Simulation summary

| formula | case | theory | remark | result |
|---|---|---|---|---|
| S-decorated O vacancy near the interface of amorphous Al2O3 on amorphous InGaZnO4 | in the amorphous Al2O3, 2.0 Å away from interface 1 | DFT-r2SCAN | one site in one model; a lower structure may be missing; not checked against measurements | binding energy (positive if bound) relative to a free S atom (charge +2 before and after) 2.71 eV; binding energy (positive if bound) relative to a free S atom (Fermi level at the VBM of amorphous InGaZnO4) 2.71 eV; binding energy (positive if bound) relative to a free S atom (Fermi level at mid-gap of amorphous InGaZnO4) 2.71 eV; binding energy (positive if bound) relative to a free S atom (Fermi level at the CBM of amorphous InGaZnO4) 3.36 eV |
| S-decorated O vacancy near the interface of amorphous Al2O3 on amorphous InGaZn4O7 | in the amorphous Al2O3, 0.1 Å away from interface 1 | DFT-HSE06 | one site in one model; a nearby site is lower; a lower state of another sort isn't counted; a lower structure may be missing; includes a wider rearrangement of the stack; not checked against measurements | binding energy (positive if bound) relative to a free S atom (Fermi level at the CBM of amorphous InGaZn4O7) 4.22 eV |
| an O vacancy with added S near the interface of amorphous SiO2 on amorphous InGaZnO4 (model 2) | 2.3 Å into the amorphous InGaZnO4 from interface 1 | DFT-r2SCAN | one site in one model; includes a wider rearrangement of the stack; not checked against measurements | binding energy (positive if bound) relative to a free S atom (charge 0 before and after) 4.84 eV |
| S-decorated O vacancy near the interface of amorphous HfO2 on amorphous In2O3 | in the amorphous HfO2, 2.0 Å away from interface 1 | HISS | one site in one model; a lower structure may be missing; includes a wider rearrangement of the stack; not checked against measurements | binding energy (positive if bound) relative to a free S atom (charge +2 before and after) 2.77 eV; binding energy (positive if bound) relative to a free S atom (Fermi level at the CBM of amorphous In2O3) 2.77 eV |
| an O vacancy with added S near the interface of amorphous Al2O3 on amorphous InGa3Zn2O8 | 0.3 Å into the amorphous InGa3Zn2O8 from interface 1 | DFT-r2SCAN | one site in one model; not checked against measurements | binding energy (positive if bound) relative to a free S atom (charge 0 before and after) 3.81 eV |